We ran r2SCAN meta-GGA on BaCaIr2Ge6 in Amm2 (at 9 GPa) and found that its D(E) averaged from about 0.2 eV below to about 0.2 eV above EF is 0.337 states/eV per atom.
We ran r2SCAN+rVV10 on LaRhP in I41md (under uniaxial strain of -2.4% in the [110] direction) and found that its D(E) averaged from about 0.2 eV below to about 0.2 eV above EF is 0.495 states/eV per atom, its E_strained − E_unstrained is 4.391 meV/atom and its applied uniaxial stress (σ > 0 for tension) is -2.982 GPa.